Simulation summary

1. Mg4AsCl5 (space group P-62m): PET-OMAD-S+D3(BJ) (machine-learned potential) C44 17.19 GPa, VRH Poisson's ratio 0.359
2. CoNiSi2 (space group P21), (100) facet, 4.4-Å-thick slab: PBE surface energy σ 1.34 J/m^2